First-principles data

A neutral O vacancy (site 1 of 2) in Rb2PdPtO4 (Pm) (simulation box of 32 atoms) was studied in DFT-PBEsol (remark: doubtful: it relaxed to a cell whose proportions differ from the given one's by over 8%), where its DOS within ~0.4 eV of EF equals 0.723 states/eV per atom. Within r2SCAN+rVV10, a neutral Te vacancy in a sheet of Cr2PdTe6 (36-atom cell) is found to have a WF of 5.3 eV. Within DFT-r2SCAN, an ordered Ba0.5Ca0.5AgZn(11-20) slab (P-3m1) (7.0 Å thick film) is found to have a WF of 3.1 eV. RuCo8 (I4/mmm) was studied in TM (remark: doubtful: it includes the strain energy of another functional's geometry), where its enthalpy of formation equals 0.1 eV per atom.